DFT results

1. Ge4Si3C in Cm, -3.6% biaxial strain in the (001) plane, other dimensions held: r2SCAN (remark: doubtful) strain-induced change in total energy 37.94 meV per atom
2. MnNiSSe in Pmc2₁, uniaxial strain ε = +0.5% along [100]: PBEsol calculated E_gap 0.0 eV
3. karrooite (magnesium dititanate), (100) biaxial strain, ε = -2%: r2SCAN longest O–X distance (X = first-shell neighbor) 2.146 angstrom, lattice strain Δd/d0 of the (100) planes 1.633 %
4. Li2PNO2 in Cmc21, +3% biaxial strain in the (010) plane: PBE (remark: doubtful) mh* (harmonic average over directions) 5.932 m₀
5. TaNb₂N₃ in P2₁/m, uniaxial strain ε = +2% along [001]: PBEsol DOS near EF (about ±0.4 eV) 0.412 states/eV per atom, strain-induced change in total energy 3.104 meV per atom, uniaxial stress (+ tensile, − compressive) 4.868 GPa
6. ordered ZrS₁.₅Se₀.₅ in P3m1: PBE0@PBE calculated minimum vertical band gap 2.731 eV
7. ordered Ge₀.₂₅Sn₀.₇₅O₂ in C2/m: PBE ⟨d⟩ from the Sn site to its 6 NNs 2.085 angstrom
8. TaW₃GeSi₇ in Cm, under uniaxial strain of +4.5% in the [010] direction, other dimensions fixed: PBE (remark: doubtful: the average over energy may be far from the value at the Fermi level itself, and can even change the other way) DOS near EF (about ±0.4 eV) 0.223 states/eV per atom
9. CrFeAlSb in P2₁, uniaxial strain ε = +2% along [001]: PBE magnetization M 1.0 μB/atom
10. hexagonal close-packed nickel: r2SCAN (remark: without LO-TO splitting) ω_max(Γ) 294 1/cm
11. alpha-zirconium in P6₃/mmc, sheared by +1.12% between the [0001] and [11̄00] axes: PBE min. optical phonon freq. at Γ (imag. as negative) 76.45 1/cm
12. zinc silicon phosphide in P4/mmm: MACE-MPA-0 (machine-learned potential) E_f 0.4 eV/atom [experiment: ZnSiP2 (I-42d): formation enthalpy = -123.9 kJ/mol]